Computed values

With mBEEF, we obtain for Ga₂Al₂NPAs₂ (space group C2) a mixing energy relative to Ga₄NPAs₂ and Al₄NPAs₂ in the I4̄2m structure of -1.791 meV/atom.